DFT results

When TlPb (space group R-3m) is calculated with GGA-PBE, the V/N is 31.5 Å³/atom.